First-principles data

orthorhombic Ti2CrN3 in Immm, +1.6% biaxial strain in the (001) plane, other dimensions held
functional: PBEsol
net spin moment: 0.32 μB/atom